DFT results

compound  space group  theory  net magnetic moment μ [Bohr magnetons per atom]
AgPa$_3$N$_4$S$_2$  #160  r2SCAN  0.0
HIRb<sub>2</sub>Se  R3m, no. 160  r²SCAN+rVV10  0.0
Al<sub>5</sub>BePdRh  P-6m2, no. 187  r2SCAN  0.0
O<sub>4</sub>RuY  P2<sub>1</sub>/c, no. 14  r2SCAN  0.0
Zn<sub>3</sub>Zr  P6<sub>3</sub>/mmc, no. 194  PBEsol  0.0
CuF<sub>7</sub>Ga<sub>2</sub>  C2/c, no. 15  r²SCAN+D4  0.0
beta′-Mg<sub>9</sub>Si<sub>5</sub>  -  r2SCAN  0.0
As<sub>6</sub>Mg<sub>4</sub>Pd<sub>6</sub>Rh  Im-3m, no. 229  r2SCAN  0.0